Simulation summary

Crystal & Space group & System & Theory & Result \\
\hline
MnNi14As & P4/mmm & - & r²SCAN & unit cell dimension a 4.976 Å; c lattice constant 7.029 Å \\
Au2SeCl2 & P-1 & - & r²SCAN & unit cell dimension a 3.683 Å; b 7.328 Å; c lattice constant 9.446 Å; crystal density 7.367 g/cc; nearest-neighbor distance averaged over all atoms 2.384 Å; shortest nearest-neighbor distance 2.368 Å \\
YRh4Ge2 & P42/mnm & - & r²SCAN & unit cell dimension a 7.660 Å; c lattice constant 3.847 Å \\
ZrAuCu4 & F-43m & - & r²SCAN & unit cell dimension a 6.919 Å \\
Sc5Si3 & P63/mcm & Ni(Si), substitution level 1/12 & r²SCAN & unit cell dimension a 7.873 Å; c lattice constant 5.822 Å; mean dopant–neighbour distance over the 11 closest atoms 2.923 Å; relative variation of the volume per atom -0.331 % \\
Ba2SrGe6 & Immm & La(Sr), substitution level 1/4 & r²SCAN & unit cell dimension a 4.751 Å; b 7.074 Å; c lattice constant 16.27 Å; mean dopant–neighbour distance over the 12 closest atoms 3.352 Å; relative variation of the volume per atom -0.651 % \\
Zr2V3Cr & R-3m & Ta(Zr), substitution level 1/8 & r²SCAN & unit cell dimension a 5.303 Å; c lattice constant 11.76 Å; mean dopant–neighbour distance over the 16 closest atoms 3.011 Å; relative variation of the volume per atom -1.179 % \\
HfNb2Mo8 & C2/m & - & r²SCAN & unit cell dimension a 16.36 Å; b 3.197 Å; c lattice constant 7.160 Å; interaxial angle β in the conventional cell 105.3 degrees \\